DFT results

We ran rev-vdW-DF2//r²SCAN+rVV10 on the reaction Al* + 3 F* + 2 HNMe2(g) → Al vacancy + AlF(NMe2)2(g) + 2 HF(g) at a top Al atom (originally bonded to 5 F) on α-AlF$_3$, (11-20) surface (surface area of 1.39 nm² per cell) (remark: r2SCAN+rVV10 missed its lab check on which materials etch) and found that its overall reaction energy per atom removed is 5.43 eV.
When the reaction Zr* + 4 F* + 4 iPrOH(g) → Zr vacancy + Zr(OiPr)4(g) + 4 HF(g) at a top Zr atom (originally bonded to 6 F) on β-ZrF4(100) (1.54 nm² cell) is calculated with ωB97M-V//r²SCAN+rVV10 (remark: r2SCAN+rVV10 missed its lab check on which materials etch), the overall reaction energy per atom removed is 5.20 eV.
We ran ωB97M-V//r²SCAN+rVV10 on the reaction Hf* + 4 F* + 2 THF(g) → Hf vacancy + HfF4(THF)2(g) at a top Hf atom (originally bonded to 6 F; already out on the surface, 6.3 Å from its lattice site) on fluorinated (-111) facet of m-HfO$_2$ carrying 18.3 F per square nanometre (restructured surface, 1.31 nm² supercell) (remark: not checked against measurements; the surface has many rebuilt forms, and lower ones may exist; the surface is metastable, as it has a lower form) and found that its overall reaction energy per atom removed is 0.51 eV.